DFT results

ScNi2Cu4 (I4/mmm), (101) surface, 3.7 Å film; DFT-LDA; work function φ: 5.04 eV
O2Si (I-42d, tetragonal); DFT-LDA; calculated largest energy gap near the Fermi level: 5.705 eV; calculated energy gap between occupied and unoccupied states: 5.705 eV; vs experiment: O2Si (phase not stated): band gap 9.0 eV (indirect)
La4Ti3O12 (R-3), Au substituting for Ti (site 1 of 2), 1 in 6; rMS-RPBEl (remark: doubtful: it includes the strain energy of another functional's geometry); ΔE_sub: 10.57 eV
BPd2 (Pnnm, orthorhombic), C atom occupying a B lattice site, 1 in 8; r²SCAN; density of states within about 0.4 eV of the Fermi energy: 0.256 states/eV per atom